Computed values

sixfold-coordinated site on ScF$_{3}$(100), reaction ScCl2* + F* + HCl(g) → ScCl3* + HF(g) at a top Sc atom (originally bonded to 6 F), in-plane supercell area: 1.62 nm2 / r2SCAN+rVV10 (remark: not checked against measurements; a state may be metastable) / reaction energy of ligand uptake: 0.60 eV
YF$_{3}$ (010), reaction Y* + F* + SiH4(g) → YH* + SiH3F(g) at a top Y atom (originally bonded to 8 F), in-plane supercell area: 1.66 nm2 / rev-vdW-DF2//r2SCAN+rVV10 (remark: not checked against measurements) / reaction energy of ligand uptake: 1.29 eV